r2SCAN+U gives BiCrAsO6 (C2) a distance to the convex hull of 42 meV per atom, a mass density of 6.72 g/cc and a formation energy E_f calculated with spin–orbit coupling (SOC) of -1.609 eV atom⁻¹.

r2SCAN and r2SCAN+rVV10 predicts that Mo3Se4S2 (P3m1, #156) (remark: signs depend on the cell's orientation) has an electro-optic tensor element r33 of 1.34 pm/V, an electro-optic tensor element r51 of -0.22 pm/V, an electro-optic tensor element r22 of 0.14 pm/V and an electro-optic tensor element r13 of -0.07 pm/V.

DFT (r2SCAN) predicts that LaGe5 (lanthanum germanide) (Immm, #71) has a F_vib(50 K) of 21 meV per atom, a F_vib(100 K) of 15 meV per atom, a F_vib(200 K) of -10 meV per atom, a F_vib(298 K) of -48 meV per atom, a F_vib(600 K) of -206 meV per atom and a F_vib(1000 K) of -476 meV per atom.

DFT (r2SCAN) predicts that AgCr2S4 (silver chromium sulfide) (Fd-3m, #227) (at 600 K) has a cubic anharmonic force as a percentage of the harmonic force at classical thermal displacements of 28, a 100 × τ_4ph⁻¹/τ_total⁻¹ for heat-carrying modes of 16 and an off-diagonal contribution to lattice thermal conductivity in percent of 9.

HSE06 + SOC gives holes in chalcopyrite BeGeAs2 a maximum power factor divided by relaxation time at 300 K of 7.2 ×10¹⁰ W/(m K² s), a maximum power factor divided by relaxation time at 600 K of 26 ×10¹⁰ W/(m K² s) and a maximum power factor divided by relaxation time at 900 K of 54 ×10¹⁰ W/(m K² s).

HSE06 + SOC predicts that holes in AlPS4 (P222) has a Seebeck coefficient at 900 K and a carrier concentration of 1e+18 cm⁻³ of 708 uV/K, a Seebeck coefficient at 900 K and a carrier concentration of 1e+19 cm⁻³ of 510 uV/K, a Seebeck coefficient at 900 K and a carrier concentration of 1e+20 cm⁻³ of 313 uV/K and a Seebeck coefficient at 900 K and a carrier concentration of 1e+21 cm⁻³ of 129 uV/K.

r2SCAN + SOC gives holes in LiBaP (P63/mmc) a Seebeck coefficient at 900 K and a carrier concentration of 1e+18 cm⁻³ of 672 uV/K, a Seebeck coefficient at 900 K and a carrier concentration of 1e+19 cm⁻³ of 479 uV/K, a Seebeck coefficient at 900 K and a carrier concentration of 1e+20 cm⁻³ of 290 uV/K and a Seebeck coefficient at 900 K and a carrier concentration of 1e+21 cm⁻³ of 142 uV/K.

HSE06 + SOC gives electrons in trirutile magnesium tantalate a Seebeck coefficient at 900 K and a carrier concentration of 1e+18 cm⁻³ of -760 uV/K, a Seebeck coefficient at 900 K and a carrier concentration of 1e+19 cm⁻³ of -561 uV/K, a Seebeck coefficient at 900 K and a carrier concentration of 1e+20 cm⁻³ of -363 uV/K and a Seebeck coefficient at 900 K and a carrier concentration of 1e+21 cm⁻³ of -164 uV/K.

r2SCAN+rVV10 gives Ba2MgSe3 (barium magnesium selenide) (Pnma, #62) a constant-volume specific heat capacity at 298 K of 0.268 J/g·K.

r2SCAN + SOC predicts that holes in Hg3BeS4 (mercury beryllium sulfide) (I-42m, #121) (remark: The undoped crystal's own electrons and holes change the coefficient by 10 μV/K or more up to 10¹⁸ per cm³ at 900 K, and the second set's often at heavier doping and lower temperature too. Those values hang on the gap, and on giving electrons and holes the same relaxation time. r2SCAN usually makes a gap too narrow. HSE06 gives these bands a gap of 1.38 eV) has a maximum power factor divided by relaxation time at 300 K with a Seebeck coefficient magnitude of at least 100 μV/K of 17 ×10¹⁰ W/(m K² s).

r2SCAN+rVV10 gives YInSe2 (R3m) a one-dimensional r.m.s. amplitude of vibration of yttrium atoms at 0 K of 0.042 Å, a one-dimensional r.m.s. amplitude of vibration of indium atoms at 0 K of 0.062 Å and a one-dimensional r.m.s. amplitude of vibration of selenium atoms at 0 K of 0.045 Å.

r2SCAN+rVV10 gives Hg2NpO4 (P-1) (at 300 K) an ω at 50% κ_ph accumulation (100 nm grains) of 60 1/cm and an ω at 90% κ_ph accumulation (100 nm grains) of 349 1/cm.

DFT (r2SCAN) gives CuCrTeO6 (P42nm) an rms displacement of Cu along c at 298 K of 0.054 Å, a square root of the mean-square displacement (MSD) of Cu along an axis normal to c at 298 K of 0.064 Å, an rms displacement of Cr along c at 298 K of 0.051 Å, a square root of the mean-square displacement (MSD) of Cr along an axis normal to c at 298 K of 0.061 Å, an rms displacement of Te along c at 298 K of 0.047 Å and a square root of the mean-square displacement (MSD) of Te along an axis normal to c at 298 K of 0.055 Å.

DFT (r2SCAN) predicts that orthorhombic potassium niobate has a distance to the convex hull of 0.0 meV per atom, a cohesive energy (E_coh) of 5.94 eV atom⁻¹ and a mass density of 4.59 g/cc. Measurements on it find a density of 4.64 g/cm³ (298 K).

DFT (r2SCAN) gives α-yttrium fluorosulfide a pressure coefficient of the highest-frequency mode of 4.3 cm-1/GPa, a Grueneisen coefficient of the highest-lying vibrational mode of 1.34, a min. Grüneisen γ (modes ≥ 50 cm-1) of 1.22 and a bulk modulus of elasticity of 114 GPa.

PBEsol + SOC predicts that YScZn2Sn2 intermetallic (P63/mmc, #194) has a ρ(300 K) of 20.0 uOhm cm.